Simulation summary

Q: What does r2SCAN+D3(BJ) give for a neutral vacant S site ($\mathrm{Va_{S}}$) in ordered HfS$_{0.5}$SeTe$_{0.5}$ in P3m1 (supercell size: 24 atoms) (remark: doubtful)?
A: The density of states within about 0.4 eV of the Fermi level is 0.316 states/eV per atom.

Task: estimate the LDA (VWN)+SOC result for Heusler LuAu$_2$In.
Answer: density of states within about 0.4 eV of the Fermi level 0.378 states/eV per atom

Q: What does r²SCAN give for Nb on the Ta site ($\mathrm{Nb_{Ta}}$) in lacunar spinel GaTa$_4$Se$_8$ (6.25% Nb-doped) (remark: doubtful: the cells may differ in a second way, such as a distortion that only some of them made, so their differences needn't come from the stated change)?
A: The density of states within about 0.4 eV of the Fermi level is 0.327 states/eV per atom.

Q: What does GGA-PBEsol give for TiRuNb$_2$O$_8$ in C222 (remark: doubtful)?
A: The density of states within about 0.4 eV of the Fermi level is 0.128 states/eV per atom.

Task: estimate the WC result for a neutral Al-on-In antisite in InAl3C3 in P-6m2 (28-atom cell).
Answer: density of states within about 0.4 eV of the Fermi level 0.228 states/eV per atom

Task: estimate the GGA-PBEsol result for Zr$_2$AlAsTe$_2$ in P$\bar{4}$m2.
Answer: density of states within about 0.4 eV of the Fermi level 0.221 states/eV per atom

Q: What does GGA-PBE give for CoPd$_3$N in P4/mmm?
A: The density of states within about 0.4 eV of the Fermi level is 1.165 states/eV per atom, the spin polarisation near the Fermi level is -27.39 % and the largest spin moment on one atom is 1.224 μB.

Q: What does GGA-PBE give for a neutral N vacancy in Ba3N in P-31m (24-atom cell)?
A: The density of states within about 0.4 eV of the Fermi level is 1.089 states/eV per atom.

Q: What does r²SCAN give for KAu$_4$Ge$_2$ in I4/mcm (remark: doubtful)?
A: The density of states within about 0.4 eV of the Fermi level is 0.301 states/eV per atom.

Task: estimate the GGA-PBEsol result for a neutral vacant W site ($\mathrm{Va_{W}}$) in W$_2$Ge$_3$ in I4/mmm (supercell size: 25 atoms).
Answer: density of states within about 0.4 eV of the Fermi level 0.552 states/eV per atom

Q: What does r²SCAN give for vanadium on the Ta site in TaNb$_3$C$_3$ in R3m (sublattice concentration 1/4)?
A: The density of states within about 0.4 eV of the Fermi level is 0.354 states/eV per atom.

Task: estimate the optB88-vdW result for TaMoTe$_4$ in P$\bar{6}$m2.
Answer: density of states within about 0.4 eV of the Fermi level 0.431 states/eV per atom